Computed values

DFT (r2SCAN) gives InRhO₃ perovskite a static relative permittivity of 21.0.